- monoclinic lithium niobium oxide Li2Nb4O11 (space group C2/m), conduction electrons: r²SCAN+SOC 300 K Seebeck coefficient when doped to 1e+18 carriers per cubic centimeter -608 μV/K, 300 K Seebeck coefficient when doped to 1e+19 carriers per cubic centimeter -410 μV/K, 300 K Seebeck coefficient when doped to 1e+20 carriers per cubic centimeter -212 μV/K, 300 K Seebeck coefficient when doped to 1e+21 carriers per cubic centimeter -46 μV/K